- I-4 ZnIn2Se4(100) on top of P4/nmm ThOS(001): r2SCAN+rVV10 with HSE06 band edges valence-band offset (ZnIn2Se4 minus ThOS) 0.40 eV, conduction-band offset (ZnIn2Se4 minus ThOS) 0.37 eV
- Bi in place of Ge or Si at the interface of Si0.5Ge0.5 on Si(110), 1.19×10¹⁴ per cm²: DFT (r2SCAN) (remark: the alloy is an ordered stand-in) energy change on moving the impurity from bulk silicon to the interface 0.01 eV, segregation energy E_seg from the Si0.5Ge0.5 interior -0.02 eV, dopant energy difference (Si0.5Ge0.5 interior minus Si interior) 0.03 eV
- WB2 on GaP(001): r2SCAN with HSE06 band edges (remark: this method failed its lab check) φ_Bn 1.06 eV, φ_Bp 1.18 eV
- Ni(111) on PbWO4(101) (scheelite type): r2SCAN+rVV10 (remark: this method failed a lab check: a work of adhesion's change between two substrates) ideal work of separation 0.78 J m-2, work of adhesion (limited to the metal's work of cohesion) 0.78 J m-2, contact angle 133 degrees
- I4/mcm Ni2B(101)/Cmc21 BaMgF4(010) junction: r2SCAN+rVV10 shortest distance across the interface 2.04 Å, interfacial dipole 1.10 eV
- Rh(001) on La2O3(0001) (A-type sesquioxide type): r2SCAN+rVV10 with HSE06 band edges φ_Bn 2.40 eV
- HfRh3 on ZnO(0001): r2SCAN with HSE06 band edges (remark: this method failed its lab check) φ_Bn -0.34 eV, φ_Bp 2.83 eV
- R-3m RbHoO2(0001) on I41/a NbO2(100): r2SCAN+rVV10 ideal work of separation 0.38 J m-2, shortest distance across the interface 3.02 Å, interfacial dipole -2.32 eV
- O-terminated diamond(001) contacted by ZrRuSi: DFT (r2SCAN) interfacial energy σ -4.97 J m-2
- 4H-SiC(000-1) contacted by VZn3: DFT (r2SCAN) interfacial energy σ 1.78 J m-2
- Ga0.5625Al0.4375As/AlP0.1875As0.8125 grown on GaAs(001): HSE06 with spin–orbit coupling conduction-band offset (AlP0.1875As0.8125 minus Ga0.5625Al0.4375As) -0.356 eV, valence-band offset (Ga0.5625Al0.4375As minus AlP0.1875As0.8125) 0.400 eV, theoretical band gap E_g of Ga0.5625Al0.4375As 1.916 eV, theoretical band gap E_g of AlP0.1875As0.8125 1.959 eV
- Ccce AuSn4(001)/I41/a BaAu2O4(101) junction: r2SCAN+rVV10 shortest distance across the interface 2.12 Å, interfacial dipole 0.98 eV